Calculated properties

compound; symmetry; method; calculated band gap Eg [eV]
HfGeO4; Cmmm; PW91; 1.60